the gas-phase reaction ZrF(OH)3 → Zr(OH)3 + F was studied in a collision-limit estimate on r2SCAN-D4//PBE0-D3(BJ) (remark: not checked against measurements), where its log10 of an upper bound on the high-pressure rate constant in s⁻¹ (200 °C) equals -54.4, its log10 of an upper bound on the high-pressure rate constant in s⁻¹ (300 °C) equals -42.1 and its log10 of an upper bound on the high-pressure rate constant in s⁻¹ (400 °C) equals -33.4.

Within rev-vdW-DF2//r2SCAN+rVV10, the etch step *AlI2 + *I → AlI3(g) (the Al is an adatom, and takes I from the terrace) on Al(111) with 0.9 I/nm² on the terrace (1.10 nm² cell) (remark: not checked against measurements) is found to have a reaction energy (to the separated products) of 1.57 eV, a reaction energy (to the adsorbed products, before desorption) of -0.23 eV and a desorption energy of the gaseous product of 1.80 eV.

Within ωB97X-D3(BJ), gaseous AsH(vinyl)⁺ (singlet, cation of: hydrido(vinyl)arsenic) is found to have a zero-point energy of 1.364 eV, a lowest harmonic wavenumber of 213 cm-1 and a highest harmonic wavenumber of 3250 cm-1.

Within PBE0-D3(BJ)/SMD//B3LYP-D4, the formation of Si(OH)(OSiH3)(NHSiH3)(OP(O)(OH)2) and SiH3(OH) from H3PO4 and Si(OH)(OSiH3)2(NHSiH3) in water (undissociated molecules at 1 mol/L in pure water, no explicit solvent) (remark: checked against only a few measurements) is found to have a Gibbs energy of reaction at 25 °C of 8.6 kJ/mol.

Within PBE0-D3(BJ), the gas-phase reaction MgCpF → MgCp + F (remark: not checked against measurements) is found to have a bond dissociation enthalpy at 298 K of 567.1 kJ/mol and a reaction entropy at 298 K and 1 bar of 130 J/(mol K).

Ni at an interstitial site (Ni(i)) in polar orthorhombic ZrO2 (with the pure elements as reservoirs) was studied in r2SCAN with HSE06 band edges (remark: a lower state may be missing; not checked against measurements), where its formation energy with Fermi level in mid gap equals 2.56 eV and its most stable charge with Fermi level in mid gap equals 1 e.

Ta(CO) adsorbed on the (10-12) facet of TaSi2 with Si as the terminating layer was studied in rev-vdW-DF2 (remark: the surface itself rearranges), where its net Bader charge on the adsorbate equals -0.79 e, its work function change on adsorption (one adsorbate per 1.53 nm²) equals -0.02 eV and its highest harmonic wavenumber of the adsorbate equals 973 cm-1.

rutile TiO2 with 1 Er for Ti and 1 interstitial H in 8 formula units (lowest arrangement found, stress-free, space group P1, the ideal rutile cell's axes a ≤ b) was studied in GGA-PBEsol (remark: the same calculation in r2SCAN+rVV10 missed its lab check; the cell is polar, so this may be a frozen ferroelectric's response; undoped rutile TiO2 comes out much too soft), where its soft-mode frequency along a equals 171 cm-1, its soft-mode frequency along b equals 171 cm-1, its soft-mode frequency along c equals 102 cm-1, its soft-mode share of the ionic permittivity along a equals 0.64, its soft-mode share of the ionic permittivity along b equals 0.57 and its soft-mode share of the ionic permittivity along c equals 0.22.

Within r2SCAN meta-GGA, brittle cleavage on a (111) plane containing an interstitial fluorine layer in Cu (No. 225) (4.52 F per nm² or 1 per 4 primitive cells of the plane, neutral cell, cut between atomic planes 2.06 Å apart, with F on the relaxed surface after cleaving) is found to have a Bader charge of F of -0.71 e, a shortest F-Cu distance of 2.061 Å and a height of F above the outermost host atom of 1.42 Å.

the Σ77 (645)[11-2] symmetric tilt grain boundary in CsCl-type RhAl was studied in LAK + Landauer transport (remark: the same calculation in r2SCAN missed its lab check on pure metals' clean boundaries), where its specific resistance equals 3.27 fΩ m², its mean electron reflection probability equals 57.0 % and its Landauer conductance per area equals 0.1745 ×10¹⁵ S/m².

Within rev-vdW-DF2, the transition state for H diffusion into Al/Sc-terminated Al3Sc(111) (the most weakly bound atom of an adsorbed layer of 10.3 H atoms/nm² (9 per cell), with the others left on the surface, between its most stable site on the surface and that up to 2.15 Å deep) (remark: the saddle leads to a state with another adatom moved) is found to have a vibrational frequency of H in the fixed host (lower of two modes across the path) of 940 cm⁻¹ and a vibrational frequency of H in the fixed host (higher of two modes across the path) of 1506 cm⁻¹.

an isolated pair of neutral He and Fe atoms (lowest electronic state found, relative to the separate atoms) was studied in scalar-relativistic Hartree-Fock (remark: not checked against measurements), where its interaction energy (1.2 Å apart) equals 6.193 eV, its interaction energy (1.3 Å apart) equals 4.373 eV, its interaction energy (1.4 Å apart) equals 3.201 eV, its interaction energy (1.5 Å apart) equals 2.429 eV, its interaction energy (1.6 Å apart) equals 1.901 eV and its interaction energy (1.8 Å apart) equals 1.240 eV.

Within optB88-vdW//rev-vdW-DF2, the reaction HCl* → Cl* + H* on Si-terminated tetragonal MoSi2(112) precovered with 4.8 Cl per nm² (1.24 nm² cell) (remark: not checked against measurements; the surface itself rearranges; the layer rearranges into a higher form than its reference, and a lower one may exist) is found to have a reaction energy (each species adsorbed separately) of -0.92 eV.

Within optB88-vdW//r2SCAN+rVV10, (cyclopentadienyl)tris(dimethylamido)hafnium adsorbed on a full inhibitor layer of aniline (bound by aniline → C6H6N* + ½ H2; 2.0 per nm²), less one molecule per cell, on bare W(110) (1.48 nm² cell) (remark: not checked against measurements) is found to have a molecular adsorption energy (negative if bound) of -1.92 eV.

Within HSE06-D3(BJ)//r2SCAN+rVV10, the etch step (*O)3Si(CH3) + HF(g) → (*O)2SiF(CH3) + *OH (HF breaking the Si-O back bond) on SiO2 (amorphous, Si-CH3 coverage 4.1 nm⁻²) (at the Si that starts bonded to O at 1.62, O at 1.64, O at 1.67 and C at 1.85 Å, whose 1.62 Å bond breaks, 1.45 nm² cell) (remark: one patch of a glass that a learned potential made; one site of one small amorphous model) is found to have a computed gap of the thin slab with its surface states (before the step) of 6.96 eV, a highest occupied level of the slab (before the step, relative to vacuum) of -7.94 eV, a lowest unoccupied level of the slab (before the step, relative to vacuum) of -0.98 eV and a computed gap of the thin slab with its surface states (at the transition state) of 7.30 eV.

Within r2SCAN on HSE06 geometries, Zn on Ga's site in wurtzite GaN (P63mc) (charge 0, spin 1/2, about Cs symmetry, nucleus: N with 3 Ga at 1.91 to 1.93 Å and 1 Zn at 1.99 Å, 3.32 Å from the atom with the most spin, mean of 2 alike) (remark: in a test radical the isotropic part was over 25% off the all-electron value) is found to have an isotropic ¹⁴N hyperfine coupling a of 3.31 MHz and an axial ¹⁴N hyperfine coupling b (A∥ = a + 2b) of 2.83 MHz.